- Sc4InGa2AlN8 [Cm]: r2SCAN+rVV10 (remark: doubtful: it includes the strain energy of another functional's geometry) formation energy referenced to the Cm phases of Sc4In3AlN8 and Sc4Ga3AlN8 5.959 meV per atom